Simulation summary

tetragonal TiWO$_5$ (space group I4mm); DFT-LDA (remark: doubtful); mean distance to the nearest neighbour 1.840 Å
Cs2ClBr (space group P4mm), -1.5% biaxial strain in the (001) plane, other dimensions held; GGA-PBE; mean distance to the nearest neighbour 3.668 Å; shortest distance from Br to its first shell of neighbours 3.722 Å; longest distance from Br to its first shell of neighbours 3.727 Å
orthorhombic MoFeCu$_2$ (space group Pmmm), on the lattice of MoFePt2; GGA-PBEsol; mean distance to the nearest neighbour 2.639 Å; mean distance from the Cu site to its 12 nearest neighbours 2.713 Å
monoclinic BaPdZnAs$_2$ (space group C2/m), +2.4% biaxial strain in the (001) plane, other dimensions held; GGA-PBE; mean distance to the nearest neighbour 2.754 Å; shortest distance from As to its first shell of neighbours 2.542 Å; longest distance from As to its first shell of neighbours 2.675 Å
Li2MnTa3O8 (space group R3m), +3% uniaxial strain along [0001], other dimensions held; GGA-PBEsol; mean distance to the nearest neighbour 2.018 Å; shortest distance from Ta to its first shell of neighbours 2.029 Å; longest distance from Ta to its first shell of neighbours 2.147 Å
orthorhombic TaWCr$_2$P$_4$ (space group Amm2), +2.25% shear strain between [100] and [010]; r2SCAN meta-GGA; mean distance to the nearest neighbour 2.363 Å; shortest distance from P to its first shell of neighbours 2.338 Å; longest distance from P to its first shell of neighbours 2.510 Å
ordered Cd$_{0.5}$Zn$_{0.5}$Br$_2$, 2D form; GGA-PBE; mean distance to the nearest neighbour 2.687 Å; height between the outermost atoms 3.088 Å; lattice constant a 3.922 Å; lattice constant b 6.834 Å; mean distance from the Br site to its 3 nearest neighbours 2.735 Å
tetragonal Ba$_2$SrHf$_3$O$_9$ (space group P4/mmm), on the lattice of Ba2CaHf3O9; GGA-PBE; mean distance to the nearest neighbour 2.248 Å; mean distance from the Sr site to its 12 nearest neighbours 2.916 Å
24R-silicon carbide (space group R3m), +2.4% shear strain between [0001] and [1-100]; DFT-LDA; mean distance to the nearest neighbour 1.873 Å; shortest distance from Si to its first shell of neighbours 1.871 Å; longest distance from Si to its first shell of neighbours 1.888 Å
tetragonal La$_3$FeAl$_2$O$_9$ (space group P4/mmm), +2% uniaxial strain along [001], other dimensions held; GGA-PBEsol; mean distance to the nearest neighbour 2.056 Å; shortest distance from Fe to its first shell of neighbours 1.893 Å; longest distance from Fe to its first shell of neighbours 1.978 Å
monoclinic Pt$_2$AuAg (space group P2/m), +1.8% shear strain between [010] and [001]; GGA-PBEsol; mean distance to the nearest neighbour 2.782 Å; shortest distance from Au to its first shell of neighbours 2.782 Å; longest distance from Au to its first shell of neighbours 2.863 Å
1T-SnSe2 (space group P-3m1), +1.5% uniaxial strain along [11-20], other dimensions held; PBE+D3(BJ); mean distance to the nearest neighbour 2.729 Å; shortest distance from Se to its first shell of neighbours 2.729 Å; longest distance from Se to its first shell of neighbours 2.746 Å
orthorhombic Li$_2$MnCl$_4$ (space group Cmmm), on the lattice of Li2CoCl4; GGA-PBEsol; mean distance to the nearest neighbour 2.484 Å; mean distance from the Mn site to its 6 nearest neighbours 2.478 Å
zinc-blende copper(I) bromide, +3% biaxial strain in the (001) plane, other dimensions held; GGA-PBEsol; mean distance to the nearest neighbour 2.469 Å; shortest distance from Br to its first shell of neighbours 2.469 Å; longest distance from Br to its first shell of neighbours 2.469 Å
orthorhombic CoMnCSe (space group Pmn2$_1$), on the lattice of CoMnCTe; GGA-PBEsol; mean distance to the nearest neighbour 2.066 Å; mean distance from the Se site to its 7 nearest neighbours 2.677 Å
rhombohedral Bi$_2$InSbTe$_6$ (space group R3m), +2.4% biaxial strain in the (0001) plane, other dimensions held; PBE+D3(BJ); mean distance to the nearest neighbour 3.072 Å; shortest distance from Te to its first shell of neighbours 2.944 Å; longest distance from Te to its first shell of neighbours 3.272 Å
rock-salt lanthanum antimonide, +2% biaxial strain in the (001) plane, other dimensions held; GGA-PBE; mean distance to the nearest neighbour 3.273 Å; shortest distance from Sb to its first shell of neighbours 3.273 Å; longest distance from Sb to its first shell of neighbours 3.338 Å
monoclinic HfSnC$_2$ (space group Cm), +1.5% shear strain between [010] and [001]; GGA-PBE; mean distance to the nearest neighbour 2.184 Å; shortest distance from Hf to its first shell of neighbours 2.178 Å; longest distance from Hf to its first shell of neighbours 2.188 Å
chalcopyrite copper gallium telluride, on the lattice of CuAlTe2; GGA-PBEsol; mean distance to the nearest neighbour 2.568 Å; mean distance from the Ga site to its 4 nearest neighbours 2.644 Å
trigonal CdHgZnTe$_3$ (space group P3m1), +1.6% uniaxial strain along [11-20], other dimensions held; GGA-PBE; mean distance to the nearest neighbour 2.782 Å; shortest distance from Te to its first shell of neighbours 2.683 Å; longest distance from Te to its first shell of neighbours 2.876 Å
SnPbSSe, sheet, -0.75% biaxial strain in its plane; DFT-LDA; mean distance to the nearest neighbour 2.665 Å; height between the outermost atoms 2.832 Å; shortest distance from S to its first shell of neighbours 2.644 Å; longest distance from S to its first shell of neighbours 2.730 Å
La$_2$GeBr$_2$, 2D form, +0.8% biaxial strain in its plane; r2SCAN meta-GGA; mean distance to the nearest neighbour 3.096 Å; height between the outermost atoms 6.895 Å; shortest distance from Br to its first shell of neighbours 3.115 Å; longest distance from Br to its first shell of neighbours 3.115 Å
HfSn3O8 (space group Pm), +1.6% uniaxial strain along [100], other dimensions held; GGA-PBE; mean distance to the nearest neighbour 1.995 Å; shortest distance from O to its first shell of neighbours 1.927 Å; longest distance from O to its first shell of neighbours 2.159 Å
hexagonal TiMo$_3$N$_4$ (space group P$\bar{6}$m2), +1.5% biaxial strain in the (0001) plane, other dimensions held; GGA-PBE; mean distance to the nearest neighbour 2.168 Å; shortest distance from Ti to its first shell of neighbours 2.183 Å; longest distance from Ti to its first shell of neighbours 2.183 Å
monoclinic Ag$_2$YPS$_4$ (space group C2/m), on the lattice of Ag2BiPS4; GGA-PBEsol; mean distance to the nearest neighbour 2.582 Å; mean distance from the Y site to its 6 nearest neighbours 2.717 Å
tetragonal BaHfO$_2$S (space group P4/mmm), on the lattice of PbHfO2S; r2SCAN meta-GGA; mean distance to the nearest neighbour 2.324 Å; mean distance from the Ba site to its 12 nearest neighbours 3.159 Å
Sc2ZnPb (space group P4/mmm), +4.5% uniaxial strain along [100], other dimensions held; GGA-PBEsol; mean distance to the nearest neighbour 2.998 Å; shortest distance from Zn to its first shell of neighbours 2.956 Å; longest distance from Zn to its first shell of neighbours 2.956 Å
antimony trisulfide (Sb$_2$S$_3$), 2D form, -0.5% biaxial strain in its plane; GGA-PBEsol; mean distance to the nearest neighbour 2.691 Å; height between the outermost atoms 6.499 Å; shortest distance from Sb to its first shell of neighbours 2.649 Å; longest distance from Sb to its first shell of neighbours 2.859 Å
clinoenstatite-type magnesium metagermanate, +1.2% uniaxial strain along [001]; GGA-PBEsol (remark: doubtful); mean distance to the nearest neighbour 1.807 Å; shortest distance from Ge to its first shell of neighbours 1.715 Å
cubic palladium disulfide (PdS$_2$) (space group Pa$\bar{3}$), on the lattice of PdSe2; r2SCAN meta-GGA; mean distance to the nearest neighbour 2.251 Å; mean distance from the S site to its 4 nearest neighbours 2.508 Å
trigonal InSc$_3$Al$_2$N$_6$ (space group P3m1), on the lattice of InGa3Al2N6; GGA-PBE; mean distance to the nearest neighbour 1.941 Å; mean distance from the Sc site to its 4 nearest neighbours 2.012 Å
rhombohedral ordered In$_{0.4}$Ga$_{0.6}$As (space group R3m), +2% biaxial strain in the (0001) plane, other dimensions held; GGA-PBE; mean distance to the nearest neighbour 2.559 Å; shortest distance from In to its first shell of neighbours 2.650 Å; longest distance from In to its first shell of neighbours 2.693 Å